Computed values

MgAs2 (I4_122, #98) (300 K) was studied in r2SCAN, where its third-order force as a percentage of the second-order force for classical thermal displacements equals 18, its four-phonon scattering as a percentage of all scattering of heat-carrying phonons equals 8 and its off-diagonal contribution to lattice thermal conductivity in percent equals 1.